{"compound": "monoclinic Li2Sc2NpS6", "space_group": "C2/m", "method": "r²SCAN shifted to the HSE06 gap", "RI (λ = 589 nm, ⊥ ab plane)": 2.34, "index of refraction for a-polarized light (589 nm)": 2.58, "index of refraction for b-polarized light (589 nm)": 2.59}